a-SiO<sub>2</sub> slab with 4.1 surface OH per nm², reaction O-H* + Hf(OiPr)4 → O-Hf(OiPr)3* + iPrOH (Hf(OiPr)4 = tetraisopropoxohafnium) at a full inhibitor layer of bis(dimethylamino)dimethylsilane (bound by SiMe2(NMe2)2 + H* → SiC4H12N* + C2H7N; 2.1 per nm²), 1.45 nm² cell by HSE06-D3(BJ)//r2SCAN+rVV10 (remark: not checked against measurements; an unconfirmed saddle; one patch of a glass that a learned potential made; the slab has a lower form) → E<sub>TS</sub> relative to the separated reactants -0.07 eV, E<sub>a</sub> from the adsorbed state 0.94 eV, shift of the transition-state energy by the inhibitor, inhibited less uninhibited surface, each at its best site 1.27 eV